First-principles data

At the PBE level, V2CoNiSi2 (P-4m2) shows a cell parameter a of 3.851 angstrom, a lattice constant c of 5.451 angstrom, a ρ_calc of 5.663 g/cc, a mean nearest-neighbour (NN) spacing of 2.341 angstrom and an average distance from Si to its 4 nearest neighbors of 2.359 angstrom. At the PBE level, the point defect Si_{Ga} (site 2 of 2) in Al₂As₃Ga (P3m1) (1 in every 8 substituted) shows a cell parameter a of 4.060 angstrom, a lattice constant c of 19.96 angstrom, an average of the 4 shortest interatomic distances from the doping site of 2.437 angstrom and a change in average atomic volume of 0.113 %. According to PBE, the point defect Sb_{Si} in willemite-II N₄Si₃ (I-43d) (x_Sb = 8.33%) has a cell parameter a of 6.601 angstrom, an average of the 4 shortest interatomic distances from the doping site of 2.102 angstrom and a change in average atomic volume of 5.293 %. At the PBE level, C₄NbW₃ (Imm2) shows a cell parameter a of 2.948 angstrom, a b-axis length of 11.43 angstrom, a lattice constant c of 5.121 angstrom, a ρ_calc of 13.32 g/cc, a mean nearest-neighbour (NN) spacing of 2.204 angstrom and a shortest interatomic distance of 2.185 angstrom.